Task: estimate the GGA-PBEsol result for ordered Cd0.8Zn0.2S0.8Te0.2 in R3m.
Answer: theoretical E_g 0.00 eV

Task: estimate the r²SCAN result for ordered HfTa3Si0.5Ge1.5 in C2.
Answer: density of states N(E) averaged over approximately E_F ± 0.4 eV 0.526 states/eV per atom and enthalpy of mixing ΔH_mix from the Fmm2 end members HfTa3Si2 and HfTa3Ge2 0.702 meV/atom

Task: estimate the HSE result for Fe4Zn3 in I4/mmm.
Answer: magnetic moment per atom 1.56 Bohr magnetons per atom

Task: estimate the OFR2 result for La3Fe2B2N3 in I4/mmm.
Answer: magnetic moment per atom 0.28 Bohr magnetons per atom

Q: What does HSE give for CsS2Yb(11-20) surface in R-3m (4.0 Å film) (remark: 4f levels left out)?
A: The CBM depth below vacuum is 1.74 eV.

Q: What does HSE give for AsBa2BiCd(110) surface in Cmc2_1 (9.1 Å film)?
A: The theoretical E_g is 0.96 eV.

Q: What does HSE give for BaGa4O7 in P6_3/m?
A: The bulk modulus is 149 GPa.

Q: What does SevenNet-l3i5 (machine-learned potential) give for ordered Cs1.5Na1.5As in R-3m?
A: The Hill shear modulus is 5.49 GPa, the Young's modulus E in the Hill approximation is 14.35 GPa, the elastic constant C11 is 18.00 GPa, the elastic constant C12 is 7.49 GPa, the elastic constant C13 is 8.70 GPa and the elastic constant C33 is 29.07 GPa.

Task: estimate the r²SCAN result for Bi2Ti(101) surface in I4/mcm (6.7 Å film).
Answer: density of states N(E) averaged over approximately E_F ± 0.2 eV 0.680 states/eV per atom

Task: estimate the HSE result for a neutral vacant Ru site (VRu) (next to 6 Ru, 7 Sc and 1 Ti) in Ru6Sc5Ti in Cmmm (36-atom cell, from the pure elements) (remark: doubtful: it includes the strain energy of another functional's geometry).
Answer: formation enthalpy 1.85 eV

Task: estimate the GGA-PBEsol result for substitutional Na on the Zr site (NaZr) in Sc3Zr in P-6m2 (1 in 9).
Answer: density of states N(E) averaged over approximately E_F ± 0.4 eV 1.540 states/eV per atom

Task: estimate the HSE result for a neutral vacant Cl site (VCl) in a sheet of Cl3Co (32-atom cell, Cl-rich) (remark: doubtful: the cell may not be fully relaxed).
Answer: formation enthalpy 0.94 eV

Task: estimate the r²SCAN result for substitutional Ni on the Pd site (NiPd) in FeLa2O6Pd in R-3 (1 in 4) (remark: not the ground state).
Answer: density of states N(E) averaged over approximately E_F ± 0.4 eV 0.152 states/eV per atom, spin polarization around the Fermi energy -61.84 %, cell spin magnetic moment 19.97 Bohr magnetons and largest local spin magnetic moment μ_spin 3.814 Bohr magnetons

Q: What does r²SCAN give for substitutional Al on the B site (AlB) (site 2 of 2) in beta-B4HgO7 (1 in 16)?
A: The cell length a is 10.80 Å, the unit-cell parameter b is 4.428 Å, the lattice parameter c is 4.243 Å, the doped-site bond distance d_avg, averaged over the 4 nearest neighbours is 1.735 Å and the volumetric strain based on volume per atom is 3.117 %.

Q: What does GGA-PBEsol give for a neutral Pt antisite on the Cu site (PtCu) in Ba3Cu2Pt7 in R-3m (36-atom cell)?
A: The density of states N(E) averaged over approximately E_F ± 0.4 eV is 0.472 states/eV per atom.

Task: estimate the HISS result for a neutral C interstitial in AgCu9 in Cmmm (50-atom cell).
Answer: density of states N(E) averaged over approximately E_F ± 0.4 eV 0.204 states/eV per atom

Task: estimate the LDA result for L12 Al3Sc.
Answer: density of states N(E) averaged over approximately E_F ± 0.4 eV 0.331 states/eV per atom

Q: What does GGA-PBEsol give for LaPt2ZnSi in P4/nmm?
A: The lowest zone-centre optic mode frequency (negative when imaginary) is 60.14 cm-1.

Q: What does HSE give for Hf6InN in R-3?
A: The density of states N(E) averaged over approximately E_F ± 0.2 eV is 0.565 states/eV per atom.

Q: What does LDA+U+SOC give for Au2EuGe2 in I4/mmm?
A: The density of states N(E) averaged over approximately E_F ± 0.4 eV is 0.345 states/eV per atom, the largest local spin magnetic moment μ_spin is 6.690 Bohr magnetons and the maximum on-site orbital magnetic moment (absolute value) is 0.040 Bohr magnetons.

Q: What does r²SCAN give for BaCd2Cs2O4(010) surface in C2/m (7.9 Å film)?
A: The theoretical E_g (direct) is 2.130 eV.

Q: What does r²SCAN give for substitutional Ta on the Zn site (TaZn) in wurtzite SZn in P6_3mc (1 in 18)?
A: The substitution energy E_sub is 3.43 eV.

Task: estimate the HSE result for a neutral vacant Ag site (VAg) in AgAl2Ti in I-4m2 (36-atom cell).
Answer: density of states N(E) averaged over approximately E_F ± 0.4 eV 0.591 states/eV per atom

Q: What does r²SCAN give for Ga2O7Si2(110) surface in C2/m (9.7 Å film)?
A: The surface energy σ is 0.62 J m⁻².

Q: What does r²SCAN give for V substituting for Hf (site 1 of 2) in Hf4Zr2C5 in R-3m (1 in 12)?
A: The substitution energy E_sub is -0.10 eV.

Task: estimate the PET-OMat-S (machine-learned potential) result for a neutral vacant Co site (VCo) (site 2 of 4) in Co4Ir2TaTi in Pmm2 (32-atom cell, from the pure elements).
Answer: formation enthalpy 1.96 eV

Task: estimate the r²SCAN result for a neutral Sn vacancy in Rh5Sn in Cmmm (36-atom cell).
Answer: avg. 1NN radial relaxation around the defect (+ outward, − inward) -0.072 Å and largest displacement magnitude among host-lattice atoms 0.126 Å

Q: What does WC give for La3Sn2Zn2(100) surface in Immm (8.9 Å film)?
A: The E_vac − E_F is 2.72 eV.

Task: estimate the HSE result for B2TiW(010) surface in Pmc2_1 (4.5 Å film).
Answer: theoretical E_g 0.00 eV

Q: What does r²SCAN+SOC give for a neutral vacant Pt site (VPt) (next to 4 Pt, 4 Ta and 4 Zn) in Pt4TaZn3 in P4/mmm (32-atom cell)?
A: The density of states N(E) averaged over approximately E_F ± 0.4 eV is 0.355 states/eV per atom.

Task: estimate the r²SCAN result for a neutral Ti vacancy (site 3 of 3) in Ti5In6 in Immm (33-atom cell).
Answer: density of states N(E) averaged over approximately E_F ± 0.4 eV 0.797 states/eV per atom

Q: What does GGA-PBEsol give for a neutral Ti antisite on the Hf site (TiHf) in HfN6Ti5 in P4/mmm (48-atom cell)?
A: The density of states N(E) averaged over approximately E_F ± 0.4 eV is 0.414 states/eV per atom.